First-principles data

Task: estimate the scalar-relativistic Hartree-Fock result for the hafnium–osmium neutral-atom pair in isolation (lowest electronic state found, spin-unrestricted) (remark: unlike r2SCAN's).
Answer: difference between the numbers of majority- and minority-spin electrons at 0.8 Å 0.00 and difference between the numbers of majority- and minority-spin electrons at 2 Å 2

Task: estimate the HSE06 on r²SCAN geometries result for a Ga atom (bonded to 4 O; 2.50 Å from the defect) at an O vacancy holding one H (charge -1; as H on metal; the missing O was bonded to 1 In, 1 Ga and 1 Zn; nearest metals Zn at 2.0 Å, In at 2.1 Å, Ga at 2.2 Å, Ga at 2.6 Å and Ga at 2.9 Å) in amorphous InGaZnO4 (remark: such values missed their lab check; a learned potential made the glass; it may ionize in a larger cell; metals trap two of the electrons, and in HSE06 such forms are almost never as stable as charge +1).
Answer: quadrupole interaction constant C_Q of the ⁷¹Ga nucleus -18.0 MHz

Task: estimate the rev-vdW-DF2 result for the band of the antisymmetric deformation of CH3 bonded to Si (4 modes per cell) at the reacting site after the step N-H* + SiMe3(NMe2) → N-SiMe2(NMe2)* + CH4 on β-Si3N4(0001) with NH2 and NH coverages of 6.0 and 6.0 nm⁻² (1.5 nm² cell) (remark: such values missed their lab check in r2SCAN+rVV10; the product may have lower forms).
Answer: ω_harm (intensity-weighted mean) 1412 cm⁻¹

Q: What does RPBE give for Br2 adsorbed on bare Ir(111) (coverage 0.98 per nm², reacted: split into 2 × Br (on Ir), 1 Br-Br bond opened) (remark: the same calculation in r2SCAN+rVV10 missed its lab check)?
A: The ΔE_ads, reactive, from the gas phase (exothermic < 0) is -2.49 eV.

Task: estimate the rev-vdW-DF2 result for the O*-assisted transformation of Ru(acac)3* into Ru(CH3C(O)CHC(CH2)O)(acac)2* and OH* on Ru(10-11) (acac: acetylacetonate) (remark: this method missed its lab check; close to its periodic image, so may depend on the cell's size; the barrier may be too low, as DFT didn't follow the whole path).
Answer: E_a relative to separately adsorbed reactants 0.98 eV

Task: estimate the transition-state theory on rev-vdW-DF2//r²SCAN+rVV10 result for tricarbonyl(1,3-cyclohexadiene)ruthenium adsorbed on OH-terminated amorphous Ta2O5 (4.7 OH nm⁻²) (1.27 nm² cell) (remark: not checked against measurements; one patch of a glass that a learned potential made; the slab has a lower form).
Answer: E_a(molecular desorption, 250 °C) in the Arrhenius rate law 0.83 eV, log10 of the first-order rate constant for molecular desorption in s⁻¹ at 150 °C 8.4, log10 of the first-order rate constant for molecular desorption in s⁻¹ at 250 °C 10.3, log10 of the first-order rate constant for molecular desorption in s⁻¹ at 350 °C 11.6 and log10 of the first-order rate constant for molecular desorption in s⁻¹ at 450 °C 12.4

Q: What does ωB97M-V//ωB97X-D3(BJ) give for gaseous In(hfac) (name: (hexafluoroacetylacetonato)indium)?
A: The C 2p AO contribution to the excess-electron MO (optimized anion) is 61 %, the O 2p AO contribution to the excess-electron MO (optimized anion) is 29 %, the F 2p AO contribution to the excess-electron MO (optimized anion) is 5 %, the fraction of the relaxed anion's excess-electron orbital outside the occupied free-atom shells is 4 % and the root-mean-square (RMS) radius of the orbital occupied by the extra electron in the geometry-optimized anion is 2.0 Å.

Q: What does r2SCAN give for an In atom (neighbours O at 2.03, 2.10, 2.12 and 2.15 Å; nearest metal In at 3.04 Å; 2.24 Å from the defect) at an O vacancy (charge +1; the missing O was bonded to 4 In; nearest metals In at 1.8 Å, In at 2.1 Å, In at 2.2 Å, In at 2.6 Å and In at 3.6 Å) in amorphous indium gallium zinc oxide with an atomic ratio of In:Ga:Zn = 4:1:1 (remark: not checked against measurements; a learned potential made the glass; this method's Ga and In couplings were 30 to 70% too small in two measured radicals; the isotropic part lacks core polarization; this form is never the stable one in HSE06)?
A: The a_iso(¹¹⁵In) is 148 MHz, the A_min(¹¹⁵In) (hyperfine principal value of smallest magnitude) is 137 MHz, the second-strongest principal hyperfine coupling to the indium-115 nucleus is 138 MHz and the largest-magnitude principal value of the ¹¹⁵In hyperfine tensor is 169 MHz.